Simulation summary

With r2SCAN+rVV10, we obtain for Ag2Cu2O(SeO4) (P4/mbm) a magnetic moment of 0.0 μ_B/atom.
With PBEsol, we obtain for Nb8Co4C9 (C2/m) a magnetic moment of 0.0 μ_B/atom.
With r²SCAN, we obtain for MnCoGa (Pnma) a magnetic moment of 0.0 μ_B/atom.
Calculations on monoclinic ZrO2 (P21/c) with r2SCAN+U yield a theoretical density of 5.78 g cm⁻³. Experimentally, it has a density of 5.826 g/cm³ (baddeleyite).
Calculations on Sb2Si3S6 (P-1) with r²SCAN yield a heat of formation of -0.6 eV/atom.
Calculations on Na2CrF4 (P21/c) with r2SCAN+U (remark: the magnetic order is undecided) yield a maximum magnetic moment on an individual atom of 3.09 μ_B, a μ0M of 0.53 T and an energetic preference for ferromagnetism over the lowest-lying alternative ordering of 1 meV per magnetic atom.
Calculations on SrCuO2 (P6/mmm) with r2SCAN+U (remark: the magnetic order is undecided) yield a magnetic moment of 0.0 μ_B/atom.
Calculations on Nb4C3N (R-3m) with r²SCAN yield an elastic shear modulus of 190 GPa and an elastic modulus (E) of 472 GPa.
Calculations on Co2TiIn (Fm-3m) with r²SCAN yield a theoretical density of 8.29 g cm⁻³, a decomposition energy ΔEd (compound minus competing phases) of -25 meV atom⁻¹, a cohesive energy Ec of 4.40 eV/atom and a Fermi-level density of states of 0.30 per eV per atom.
With PBEsol, we obtain for ZrMoGa3 (C2) a heat of formation of -0.4 eV/atom.
Calculations on La5GdO8 (P3m1) with HSE06 yield a calculated Eg^dir of 1.16 eV.
With SCAN, we obtain for LaMnGa3 (Pm-3m) a heat of formation of -0.5 eV/atom.
Calculations on the Cd3Se2S (010) surface (Cc) with r2SCAN+rVV10 yield an E_vac − E_VBM of 6.0 eV.
With HSE06, we obtain for monoclinic Nd4Al2O9 (remark: 4f levels left out) a calculated Eg^dir of 5.58 eV.
With r2SCAN+U, we obtain for triplite lithium iron fluorosulphate an average volume per atom of 11 A^3/atom.
With r²SCAN, we obtain for Li3RuO4 (P2/c) a maximum magnetic moment on an individual atom of 1.44 μ_B, a μ0M of 0.00 T and an energetic preference for ferromagnetism over the lowest-lying alternative ordering of -28 meV per magnetic atom.